Calculated properties

- ordered Hf0.5Zr0.5O2 [Pc], vacancy–Ta complex (V_O–Ta_Hf), polar orthorhombic phase, Hf and Zr in alternate (001) planes, charge 0, spin 1/2, on the O site with 2 Hf and 2 Zr at a mean 2.19 Å, about C1 symmetry, nucleus: Ta with 6 O at 2.03 to 2.18 Å, part of the defect and with the most spin: r2SCAN on HSE06 geometries (remark: transition-metal guests' couplings missed their lab check; the orbital term is left out, and may be large; the isotropic part lacks core polarization; in a test radical the isotropic part was over 25% off the all-electron value) anisotropic hf constant b(¹⁸¹Ta) (defined by A∥ = a + 2b) -45.4 MHz
- ferroelectric orthorhombic hafnium(IV) oxide, Ta at the Hf position, charge 0, spin 1/2, about C1 symmetry, nucleus: Ta with 7 O at 2.02 to 2.25 Å, part of the defect and with the most spin: r2SCAN on HSE06 geometries (remark: transition-metal guests' couplings missed their lab check; the electron may be partly the host's own; the orbital term is left out, and may be large; the isotropic part lacks core polarization; in a test radical the isotropic part was over 25% off the all-electron value) anisotropic hf constant b(¹⁸¹Ta) (defined by A∥ = a + 2b) -65.9 MHz